BLYP gives TaMnIrAl in F$\bar{4}$3m, cubic (+1.5% uniaxial strain along [111]) a lowest optical phonon at the zone centre (negative if imaginary) of 141.0 cm⁻¹.
PET-OMat-S (machine-learned potential) predicts that CaAgBi in F-43m has a lowest optical phonon at the zone centre (negative if imaginary) of 99.04 cm⁻¹.